Formula; System; Method; Remark; NQCC C_Q for ¹⁷O [MHz]
low-density amorphous InGaZnO4 (5.24 g/cm³); "O atom (bonded to 1 In, 1 Ga and 1 Zn; 3.20 Å from the defect) at interstitial H (charge -1; as a hydroxyl; nearest metals Zn at 2.4 Å, In at 2.6 Å, In at 3.0 Å, Ga at 3.2 Å and Ga at 3.2 Å)"; LAK on r²SCAN geometries; "such values missed their lab check; a learned potential made the glass; metals trap two of the electrons, and in HSE06 such forms are almost never as stable as charge +1; includes a lasting rearrangement of the glass"; 4.53